Computed values

tungsten mononitride (10$\bar{1}$0) (P6$_3$mc), 10.0-Å-thick slab / RPBE / work function φ 4.62 eV; vs measured: WN (phase not stated): work function = 5 eV
IrNiGe2 (P21/m), (010) surface, 5.4 Å film / GGA-PBEsol / work function φ 4.80 eV
In1 N2 Sc1, (11$\bar{2}$0)-cut slab, approximately 8 Å thick, {110} in cubic notation, with phosphorus replacing the outermost nitrogen / GGA-PBEsol / work function φ 3.91 eV
Cd (I4/mmm), (110) surface, 13.6 Å film / r²SCAN / work function φ 3.92 eV; vs measured: Cd (P63/mmc): work function = 4.1 eV (average value)